La2Rh3NiAs4 [P-4m2] by v2-sregTM => average DOS within approximately ±0.4 eV of the Fermi level 0.639 states/eV per atom
Ti4VN4 [I4/m] by SevenNet-l3i5 (machine-learned potential) => ΔE_f -1.58 eV/atom
ordered MgZr0.25Ti0.75O3 [P-1] by rigid-ion Morse (force field) => B_0 183 GPa
Zr5C3N2 [R-3m], neutral zirconium vacancy (site 2 of 3), 40-atom cell by DFT-r2SCAN => average outward displacement of the defect's nearest neighbors 0.114 Å, max. displacement of host atoms 0.131 Å
H2Cd2O3, neutral oxygen vacancy (6-fold site) in a sheet, 28-atom cell by DFT-PBEsol => electron affinity χ 1.72 eV
Rh4CuAl5 [P4/mmm] by DFT-PBEsol => B_0 193 GPa
MgVO2 [I41/amd], Mo substituting for V, 1 in 8 by r2SCAN+D3(BJ) => net spin magnetization integrated over the cell 1 μ_B, maximum spin magnetic moment on a single atom 2.297 μ_B
Co2Cu2Al [R-3m], (10-11) slab, 8.8 Å film by DFT-r2SCAN => net magnetization 0.61 μB/atom
Pb3S2Se [P4/mmm], tin substitutional on lead (next to 5 S and 1 Se), 1 in 12 by DFT-r2SCAN (remark: doubtful: the cells may differ in a second way, such as a distortion that only some of them made, so their differences needn't come from the stated change) => unit cell dimension a 4.295 Å, c lattice constant 18.12 Å, relative change in volume per atom 0.693 %
Ba8S7O [P-3m1] by DFT-PBEsol => average volume per atom 29.7 Å3/atom
In2GaBAs4 [Pm], nitrogen substitutional on arsenic (site 7 of 8), 1 in 16 by r2SCANh => theoretical energy gap between occupied and unoccupied states 0.187 eV
ordered ZrSe1.5Te0.5 [C2/m], 2D sheet, 1 layer by DFT-r2SCAN => theoretical smallest direct gap 0.351 eV
MgLa2Zn3 [P4/mmm] by PET-OMat-S (machine-learned potential) (remark: doubtful: it relaxed to a cell whose proportions differ from the given one's by over 8%) => VRH shear modulus G 16.23 GPa, Hill-averaged Young's modulus 43.05 GPa, C11 52.40 GPa, C12 30.04 GPa, C13 36.58 GPa, C33 67.97 GPa
ordered PdSe0.5Te0.5S [P1] by rVV10 => mass per unit volume 5.923 g/cm³, mean distance to the closest neighbouring atom 2.378 Å, unit cell dimension a 5.867 Å, cell parameter along the b axis 5.967 Å, c lattice constant 7.746 Å, mean nearest-neighbor distance d_NN(S) 2.257 Å
Cd2STe [Pmc21], (010) surface, 7.5 Å film by HISS+SOC => electron affinity χ 3.90 eV
CsSnS3 [P-1] by DFT-HSE06 => average volume per atom 33.2 Å3/atom
Co3PtCu3 [R3m] by EAM (force field) => B_0 147 GPa
Sr2CeIrO6 [P21/c], (010) surface, 8.8 Å film by HISS => net magnetization 0.10 μB/atom
Mg5Ag4Cu [P4/mmm], (101) slab, 12.6 Å film by DFT-PBEsol => workfunction 3.79 eV
IrNi3 [P4/mmm], (110) slab, 9.2 Å film by r2SCAN+rVV10 (remark: doubtful: it includes the strain energy of another functional's geometry) => surface formation energy 2.91 J/m²
SrMg6Al2 [P4/mmm], neutral strontium on the magnesium site (site 1 of 3), 72-atom cell, from the pure elements by MS-B86bl (remark: doubtful: it includes the strain energy of another functional's geometry) => ΔE_f 1.02 eV
YScAlInN4 [Cm] by DFT-PBEsol => mass per unit volume 5.923 g/cm³, mean distance to the closest neighbouring atom 2.187 Å, unit cell dimension a 10.67 Å, cell parameter along the b axis 3.208 Å, c lattice constant 5.509 Å, angle between the a and c axes of the conventional cell 99.45 deg
SrCa5Zn6 [Cmmm] by rev-vdW-DF2 (remark: doubtful: it includes the strain energy of another functional's geometry) => ΔE_f -0.26 eV/atom
ordered Cs2MgSn0.5Si0.5 [Amm2] by BEEF-vdW => average volume per atom 47.5 Å3/atom